Computed values

rhombohedral Sn₂Te₂Se [R3̄m, rhombohedral]; r2SCAN; mass density: 6.15 g/cm^3; E_coh per atom: 2.99 eV per atom; electronic density of states at the Fermi level N(EF): 0.436 per eV per atom